crystal, case, theory, remark, standard reduction potential E° versus the standard hydrogen electrode [V]
one-electron reduction of aqueous [WO2F3(H2O)]⁻ to [WOF3(OH)2]²⁻, -, ωB97M-V/SMD//B3LYP-D4 with no outer waters and a literature proton hydration energy, this method missed its lab check; the method's mean absolute error on like measurements is 0.49 V, -0.85
aqueous [CeF3(H2O)5]⁺ + e⁻ → [CeF3(H2O)4] + H2O, -, ωB97M-V/SMD//B3LYP-D4 with no outer waters and a literature proton hydration energy, this method missed its lab check; the method's mean absolute error on like measurements is 0.49 V, 1.09
aqueous half-reaction [Ce(C5H7O2)(H2O)6]³⁺ + H2O + e⁻ ⇌ [Ce(C5H7O2)(H2O)7]²⁺, "ligand, in any protonation state: acetylacetonate", ωB97M-V/C-PCM//B3LYP-D4 with no outer waters and a literature proton hydration energy, the same calculation in ωB97M-V/SMD missed its lab check, 2.84
single-electron reduction of the [WOF5]⁻ monoanion to the [WOF5]²⁻ dianion in aqueous solution, -, LC-ωPBE-D3(BJ)/SMD//B3LYP-D4 with no outer waters and a literature proton hydration energy, the same calculation in ωB97M-V/SMD missed its lab check; the method's mean absolute error on like measurements is 0.44 V, -0.32
the aqueous half-reaction [Cu(C6H5O3)(H2O)4]⁺ + e⁻ ⇌ [Cu(C6H5O3)(H2O)] + 3 H2O, "ligand, in any protonation state: maltolate", LC-ωPBE-D3(BJ)/SMD//B3LYP-D4 with no outer waters and a literature proton hydration energy, the same calculation in ωB97M-V/SMD missed its lab check; the method's mean absolute error on like measurements is 0.44 V, 0.37
the aqueous half-reaction [Mn(NH3)5(H2O)]³⁺ + e⁻ ⇌ [Mn(NH3)5(H2O)]²⁺, -, ωB97M-V/SMD//B3LYP-D4 with no outer waters and a literature proton hydration energy, this method missed its lab check; the method's mean absolute error on like measurements is 0.49 V, 1.28
combined e⁻ and H⁺ addition to [WO2F3(OH)]²⁻ forming [WOF3(OH)2]²⁻ in aqueous solution, -, ωB97M-V/C-PCM//B3LYP-D4 with no outer waters, the same calculation in ωB97M-V/SMD missed its lab check, -0.50
electrode reaction [TiOCl(H2O)4]⁺ + H⁺ + e⁻ ⇄ [TiCl(OH)(H2O)4]⁺ in aqueous media, -, PBE0-D3(BJ)/SMD//B3LYP-D4 with no outer waters, the same calculation in ωB97M-V/SMD missed its lab check; the method's mean absolute error on like measurements is 0.38 V, 0.20